When TaLaRa2O6 (I4/m, No. 87) is calculated with r²SCAN, the enthalpy of formation is -3.32 eV atom⁻¹. We ran isotropic Eliashberg theory in PBEsol on alpha2-GaTi3 and found that its T_c (isotropic Migdal–Eliashberg) is 0.0 K. We ran G₀W₀@r2SCAN on Ac2ScAlO6 (Fm-3m) (start: r²SCAN) and found that its G0W0-corrected r2SCAN minimum direct band gap is 5.68 eV and its difference between the direct and fundamental band gaps (G0W0 from r2SCAN) is 0.00 eV. When KH2SI (Pmma, No. 51) is calculated with rev-vdW-DF2, the enthalpy of formation is -0.66 eV atom⁻¹. When CaZn2AsP (P3m1) is calculated with G₀W₀@r2SCAN (with r2SCAN's spin-orbit coupling added), the calculated min. direct gap (G0W0, incl. SOC) is 1.60 eV and the calculated direct QP gap minus fundamental QP gap (G_0W_0, SOC included) is 0.04 eV. When IrSiAs (Pmn21) is calculated with r²SCAN, the mass per unit volume is 10.03 g/cm^3, the energy relative to the most stable decomposition products is 88 meV/atom and the atomization energy per atom is 5.40 eV atom⁻¹. We ran r²SCAN on Si3(BO3)N3 (P63/m) and found that its volume per atom is 11.0 A^3/atom. We ran r²SCAN on NbGaSr2O6 (Fm-3m, No. 225) and found that its enthalpy of formation is -2.97 eV atom⁻¹.